[HSE06] La2AgSi [P21/m], (010) surface, 8.8 Å film: computed Eg = 0.0 eV